With r²SCAN, we obtain for AuPd₄Se₈ in F4̄3m, cubic a wavelength (dip in reflectance) of 460 nm and a reflectance (dip in reflectance) of 48 %.
With r²SCAN, we obtain for SnY in Cmcm, orthorhombic a wavelength (dip in reflectance) of 740 nm and a reflectance (dip in reflectance) of 40 %.
With r²SCAN, we obtain for FeRhTi₆ in I4/mmm, tetragonal a wavelength (dip in reflectance) of 460 nm and a reflectance (dip in reflectance) of 52 %.
Calculations on La3Te2S in P-3m1 with r²SCAN+rVV10 yield a wavelength (dip in reflectance) of 510 nm and a reflectance (dip in reflectance) of 14 %.
With r²SCAN, we obtain for CGeSnY₄ in Cmcm, orthorhombic a wavelength (dip in reflectance) of 410 nm and a reflectance (dip in reflectance) of 36 %.
With r²SCAN, we obtain for CoCuInZr in F4̄3m, cubic a wavelength (dip in reflectance) of 450 nm and a reflectance (dip in reflectance) of 41 %.
Calculations on Cu₂Sb₂Y in Cmcm, orthorhombic with r²SCAN yield a wavelength (dip in reflectance) of 460 nm and a reflectance (dip in reflectance) of 46 %.
With r²SCAN, we obtain for ordered BaMg₀.₇₅Zn₀.₂₅ in P4/mmm, tetragonal a wavelength (dip in reflectance) of 700 nm and a reflectance (dip in reflectance) of 47 %.
Calculations on CuHfPdTi in P4mm, tetragonal with r²SCAN yield a wavelength (dip in reflectance) of 650 nm and a reflectance (dip in reflectance) of 50 %.
With r²SCAN+rVV10, we obtain for La₃NSb in P6₃/mmc, hexagonal a wavelength (dip in reflectance) of 550 nm and a reflectance (dip in reflectance) of 27 %.
With r²SCAN, we obtain for Ir₅Ta₄Zr in P4/mmm, tetragonal a wavelength (dip in reflectance) of 730 nm and a reflectance (dip in reflectance) of 38 %.
Calculations on 2H-NbSe₂ with r²SCAN+rVV10 yield a wavelength (dip in reflectance) of 620 nm and a reflectance (dip in reflectance) of 31 %.
Calculations on BiC₂GeTi₄ in P6̄m2, hexagonal with r²SCAN yield a wavelength (dip in reflectance) of 440 nm and a reflectance (dip in reflectance) of 43 %.
Calculations on Ca2RhCuIn in Imm2 with r²SCAN yield a wavelength (dip in reflectance) of 700 nm and a reflectance (dip in reflectance) of 51 %.
With r²SCAN, we obtain for Al₃Cu₂HfNiTi₂ in Amm2, orthorhombic a wavelength (dip in reflectance) of 450 nm and a reflectance (dip in reflectance) of 46 %.
With r²SCAN, we obtain for Ba3Bi2ThO9 in P-3m1 a wavelength (dip in reflectance) of 630 nm and a reflectance (dip in reflectance) of 8 %.